Simulation summary

Q: What does a collision-limit estimate on r2SCAN-D4//PBE0-D3(BJ) give for the gas-phase reaction InF3(PMe3) → InF3 + PMe3 (remark: not checked against measurements)?
A: The log10 of an upper bound on the high-pressure rate constant in s⁻¹ (200 °C) is -0.6, the log10 of an upper bound on the high-pressure rate constant in s⁻¹ (300 °C) is 2.5 and the log10 of an upper bound on the high-pressure rate constant in s⁻¹ (400 °C) is 4.7.

Task: estimate the r2SCAN+rVV10 result for a full inhibitor layer of butyl(dimethylamino)dimethylsilane (bound by SiMe2(nBu)(NMe2) + H* → SiC6H15* + C2H7N) on methylated amorphous SiO₂ as a model for SiOCH, with 2.8 Si–CH₃ nm⁻² and 1.4 OH nm⁻² (0.7 molecules per nm² in a 1.45 nm² surface cell) (remark: another form might fill its gaps; one patch of a glass that a learned potential made; the slab may have a lower form).
Answer: highest occupied level of the slab (relative to vacuum) -6.58 eV and lowest unoccupied level of the slab (relative to vacuum) -1.23 eV

Task: estimate the r2SCAN+rVV10 result for the reaction Ru(EtCp)2 → C14H17Ru* + H* (by C-H scission; Ru(EtCp)2 = bis(ethylcyclopentadienyl)ruthenium) at a full inhibitor layer of (dimethylamino)trimethylsilane (bound by SiMe3(NMe2) → SiC5H14N* + ½ H2; 2.0 per nm²), less one molecule per cell, on pristine Mo(110) (1.54 nm² periodic slab model) (remark: an unconfirmed saddle).
Answer: Bader charge of the reacting Mo atom at the transition state 0.36 e, Bader charge of the reacting C atom at the transition state -0.40 e and Bader charge of the reacting H atom at the transition state -0.18 e

Q: What does transition-state theory on ωB97M(2)//PBE0-D3(BJ) give for the gas-phase reaction ZrCl3(NHEt) → ZrHCl3 + HN=CHMe (remark: not checked against measurements; the saddle lies below the separated products)?
A: The log10 of the high-pressure rate constant in s⁻¹ (200 °C) is -6.6, the log10 of the high-pressure rate constant in s⁻¹ (300 °C) is -2.5 and the log10 of the high-pressure rate constant in s⁻¹ (400 °C) is -0.1.

Task: estimate the rev-vdW-DF2//r2SCAN+rVV10 result for OH adsorption on fluorinated bixbyite Y₂O₃(111), bridging F coverage 3.1 nm⁻² (intact molecule, surface coverage 0.52 nm^-2) (remark: not checked against measurements; the gap nearly closes, so it's sensitive to the cell and method; a bond of the surface opens).
Answer: adsorption energy (negative if bound) -2.15 eV

Q: What does BEEF-vdW on rev-vdW-DF2 geometries give for an ordered monolayer of the thiol C12H23F3S (R-SH → RS* + ½ H2, R = 12,12,12-trifluorododecyl) on bare W(110) (4.04 molecules per nm², 2 per cell) (remark: not checked against measurements)?
A: The reaction energy per molecule (from the uncoated surface and the gas, negative if favourable) is -2.95 eV and the work function of the uncoated surface is 5.07 eV.

Task: estimate the optB88-vdW//r2SCAN+rVV10 result for the reaction Ru(chd)(CO)3 → Ru(chd)(CO)3* (between the inhibitors; Ru(chd)(CO)3 = tricarbonyl(1,3-cyclohexadiene)ruthenium) at a full inhibitor layer of (dimethylamino)trimethylsilane (bound by SiMe3(NMe2) → SiC5H14N* + ½ H2; 1.9 per nm²) on pristine Ru(0001) (1.57 nm² periodic slab model) (remark: not checked against measurements; the inhibitors move aside, over an unknown barrier; the top may be a constrained point on the way into the layer).
Answer: transition-state energy (relative to the separated reactants) -0.51 eV and activation barrier (from the adsorbed state) 0.10 eV

Q: What does r²SCAN give for a Ga atom (neighbours O at 1.78, 1.80 and 1.86 Å; nearest metal Zn at 2.88 Å; 1.83 Å from the defect) at an O vacancy (charge +1; the missing O was bonded to 1 Ga and 3 Zn; nearest metals Ga at 1.8 Å, Zn at 1.9 Å, Zn at 2.1 Å, Zn at 2.6 Å and Ga at 3.1 Å) in a-In–Ga–Zn–O with cation ratio In:Ga:Zn = 1:3:6 (remark: a learned potential made the glass; this form is never the stable one in HSE06)?
A: The net s spin on the atom (in its PAW sphere) is 0.030 electrons, the net p spin on the atom (in its PAW sphere) is 0.049 electrons and the net d spin on the atom (in its PAW sphere) is 0.021 electrons.